Simulation summary

Q: What does PBE0 give for Ba4Sb4Se11 (Pnnm, No. 58)?
A: The PBE0 band gap is 2.29 eV.